Simulation summary

BaCu2MnBr8 (space group C2/m) was studied in r2SCAN+U+rVV10, where its net moment equals 0.25 μB per atom.

BaZr2Bi2 (space group I4/mmm) was studied in r2SCAN+rVV10, where its mean Bader charge (Ba) equals 1.28 e, its mean Bader charge (Zr) equals 0.89 e and its mean Bader charge (Bi) equals -1.53 e.